{"compound": "GaN", "system": "N–N complex (N_i–N_i), charge +1, C1 symmetry, local vibrational mode: the 6th highest of 7, in a phonon gap", "method": "DFT (r2SCAN)", "remark": "its lab check passed, but had no case like this", "Δω_harm (¹⁴N → ¹⁵N at both defect N sites) [cm^-1]": -4.8}
{"compound": "zinc-blende GaAs", "space_group": "F-43m", "system": "N on As's site next to a vacancy of As, charge +3, Cs symmetry, local vibrational mode: the 3rd highest of 3", "method": "DFT (r2SCAN)", "harmonic ¹⁴N → ¹⁵N isotope shift for the defect N atom [cm^-1]": -12.8}
{"compound": "ZrHfO4", "space_group": "No. 7", "system": "C–Si complex (C_O–Si_Hf), polar orthorhombic phase, Hf and Zr in alternate (001) planes, charge -2, at a 4-fold site of O, C1 symmetry, local vibrational mode: the highest of 3", "method": "DFT (r2SCAN)", "remark": "its lab check passed, but had no case like this; the structure may be metastable in r2SCAN", "²⁸Si→³⁰Si isotope shift of the harmonic frequency for the defect's Si atom [cm^-1]": -3.6, "harmonic isotope shift ν(¹³C) − ν(¹²C) for substitution of the defect C atom [cm^-1]": -22.1, "harmonic wavenumber shift Δν for ¹⁸O-for-¹⁶O substitution at one oxygen atom 1.70 Å from the defect's silicon [cm^-1]": -6.2}
{"compound": "bixbyite In2O3", "space_group": "No. 206", "system": "N–Zn complex (N_O–Zn_In), charge +2, C1 symmetry, local vibrational mode: the only one, mainly a stretch of O-N", "method": "DFT (r2SCAN)", "remark": "its lab check passed, but had no case like this", "harmonic ¹⁴N → ¹⁵N isotope shift for the defect N atom [cm^-1]": -24.7, "harmonic wavenumber shift Δν for ¹⁸O-for-¹⁶O substitution at one oxygen atom 1.26 Å from the defect's nitrogen [cm^-1]": -36.4}
{"compound": "InP", "system": "C–Si complex (C_P–Si_In), charge 0, C3v symmetry, local vibrational mode: the 2nd highest of 6 found about its light atoms, 2-fold degenerate", "method": "DFT (r2SCAN)", "remark": "further local modes may be missing", "harmonic isotope shift ν(¹³C) − ν(¹²C) for substitution of the defect C atom [cm^-1]": -16.5, "²⁸Si→³⁰Si isotope shift of the harmonic frequency for the defect's Si atom [cm^-1]": -0.9}
{"compound": "4H-SiC", "space_group": "P63mc", "system": "C on Si's site next to Mg on Si's site, 4H polytype, charge -2, C1 symmetry, local vibrational mode: the 2nd highest of 4, mostly of atoms other than the defect's C, in a phonon gap", "method": "DFT (r2SCAN)", "remark": "its lab check passed, but had no case like this", "harmonic isotope shift ν(¹³C) − ν(¹²C) for substitution of the defect C atom [cm^-1]": -2.5}
{"compound": "A-La2O3", "system": "Hf–N complex (Hf_La–N_O), charge -2, at a 4-fold site of O, C1 but nearly Cs symmetry, local vibrational mode: the highest of 2, mainly a stretch of Hf-N", "method": "DFT (r2SCAN)", "remark": "its lab check passed, but had no case like this", "harmonic ¹⁴N → ¹⁵N isotope shift for the defect N atom [cm^-1]": -16.2}
{"compound": "GaP", "system": "N–Si complex (N_P–Si_Ga), charge -1, Cs symmetry, local vibrational mode: the 5th highest of 8, mostly of atoms other than the defect's Si and N, in a phonon gap", "method": "DFT (r2SCAN)", "remark": "its lab check passed, but had no case like this", "²⁸Si→³⁰Si isotope shift of the harmonic frequency for the defect's Si atom [cm^-1]": -0.9}